Simulation summary

SiHMe3 adsorbed on hydroxylated hexagonal La2O3(0001), with 10.0 OH per nm², associative (non-dissociative) adsorption at 0.83 nm⁻²
functional: r²SCAN+rVV10
remark: one of several forms of this termination; the surface is metastable, as it has a lower form
shortest bond from adsorbate H to surface La: 2.98 Å